Computed values

tetragonal ScAu2Si2 (I4/mmm, No. 139) was studied in HISS, where its volume per atom equals 17.4 Å^3/atom.